[r2SCAN+rVV10] shorted FeCAP made of (001)-oriented Pca21 Hf0.5Zr0.5O2 and (111)-oriented, titanium-terminated TiN electrodes, 8 cation planes, ordered alloy model, TiN in the rock-salt structure strained to fit the film, abrupt interfaces with a single polar domain, P counted from cubic fluorite, top-interface first electrode plane with its metal swapped for Pt, polarized toward the top interface (remark: not checked against measurements): avg. out-of-plane polar cation–anion offset (bulk) = 0.29 angstrom
[r2SCAN+rVV10] short-circuited Zr(0001)/HfO2(001)/Zr(0001) capacitor with a polar Pca2_1 film, 8 cation monolayers, misfit taken up by straining the hcp Zr, atomically abrupt interfaces, no domain walls, polarization referred to the cubic fluorite structure (remark: not checked against measurements): avg. out-of-plane polar cation–anion offset (bulk) = 0.29 angstrom
[r2SCAN+rVV10] LaNiO3/t-PbZr0.5Ti0.5O3 (P4mm)/LaNiO3 (001) junction with LaO-terminated electrodes at zero bias (short circuit), film of 17 cation planes with (Zr,Ti)O2 termination, ordered alloy, cubic perovskite LaNiO3 strained to match the film, sharp interfaces with a single domain (remark: not checked against measurements): avg. out-of-plane polar cation–anion offset (bulk) = 0.42 angstrom
[r2SCAN+rVV10] t-PbZr0.5Ti0.5O3(001) (space group P4mm) between Ir-terminated IrAl(001) electrodes in short circuit, 17 cation planes thick, ending in PbO, ordered alloy, CsCl-type IrAl strained to fit the film, abrupt single-domain model (remark: not checked against measurements): avg. out-of-plane polar cation–anion offset (bulk) = 0.42 angstrom